Computed values

At the DFT (r2SCAN) level, polar orthorhombic (Pca21) ZrO2 with Al on 12.5% of the cation sites, Ge on 6.25% of the cation sites and compensating vacancies on 3.12% of the O sites (stress-free, one quasi-random Zr26Al4Ge2O62 cell) (remark: not checked against measurements; the polar phase is strongly distorted) shows a one third of the trace of the optical dielectric tensor of 4.67. At the r²SCAN+rVV10 level, ZrO2:(Ga,Ta) in the polar Pca2₁ phase, on 3.12% and 3.12% of cation sites respectively (zero stress, one Zr30GaTaO64 special quasirandom structure (SQS)) (remark: not checked against measurements) shows a one third of the trace of the optical dielectric tensor of 5.06. At the DFT (LDA) level, tetragonal P42/nmc HfO2 co-doped with V on 6.25% of cation sites and N on 3.12% of anion sites (zero stress, one Hf30V2O62N2 special quasirandom structure (SQS)) (remark: not checked against measurements; the tetragonal cell is distorted, and is tetragonal only on average) shows a one third of the trace of the optical dielectric tensor of 5.45. At the DFT (LDA) level, Pca21-phase ZrO2 doped with 6.25% Al and 3.12% Ce (cation-site basis) and containing 1.56% compensating O vacancies (O-site basis) (zero stress, one Zr29Al2CeO63 special quasirandom structure (SQS)) (remark: not checked against measurements) shows a one third of the trace of the optical dielectric tensor of 5.48.